Crystal & System & Method & Remark & Adsorption energy E_ads (negative = exothermic) [eV] \\
\hline
SiMe2(OMe)2 adsorbed on α-cristobalite SiO2(101) with 4.9 single silanols per nm² & coverage 0.61 per nm², intact & rev-vdW-DF2//r2SCAN+rVV10 & the same calculation in r2SCAN+rVV10 missed its lab check & -0.97 \\
H2 adsorbed on clean Si(100)-(2×2), primitive cell, buckled dimers & coverage 0.85 per nm², intact & RPBE-D3//r2SCAN+rVV10 & the same calculation in r2SCAN+rVV10 missed its lab check & -0.08 \\